{"compound": "isolated slab with 4 metal-atom layers built from bulk P42/nmc HfO2 in the (001) orientation", "system": "indexed with a = 3.6 Å, b = 3.6 Å, c = 5.2 Å, no adsorbates", "method": "r²SCAN+rVV10", "remark": "not checked against measurements; it may have no barrier to the lower form; only metastable", "mean Bader charge of the cations in cation layer 1, counted inward from the surface and averaged over the two faces [e]": 2.59, "mean Bader charge of the cations in cation layer 2, counted inward from the surface and averaged over the two faces [e]": 2.65}
{"compound": "freestanding (010)-oriented ZrO2 thin film 6 cation layers thick, cut from the ferroelectric orthorhombic Pca2_1 phase", "system": "polar axis along c, 1 H2O adsorbed on each surface per 27 Å² cell", "method": "r²SCAN+rVV10", "remark": "not checked against measurements", "mean Bader charge of the cations in cation layer 1, counted inward from the surface and averaged over the two faces [e]": 2.64, "mean Bader charge of the cations in cation layer 2, counted inward from the surface and averaged over the two faces [e]": 2.67, "mean Bader charge of the cations in cation layer 3, counted inward from the surface and averaged over the two faces [e]": 2.68}
{"compound": "freestanding (100)-oriented Hf0.5Zr0.5O2 thin film 6 cation layers thick, cut from the ferroelectric orthorhombic Pca2_1 phase", "system": "polarization along the c axis, alternating Hf/Zr layers, coverage of 3 H2O per 26 Å² on each surface", "method": "r²SCAN+rVV10", "remark": "not checked against measurements", "mean cation Bader charge Q_B in cation layer 1 from the positively polarised surface [e]": 2.67, "mean cation Bader charge Q_B in cation layer 2 from the positively polarised surface [e]": 2.67, "mean cation Bader charge Q_B in cation layer 3 from the positively polarised surface [e]": 2.67, "mean cation Bader charge Q_B in cation layer 4 from the positively polarised surface [e]": 2.67, "mean cation Bader charge Q_B in cation layer 5 from the positively polarised surface [e]": 2.67, "mean cation Bader charge Q_B in cation layer 6 from the positively polarised surface [e]": 2.69}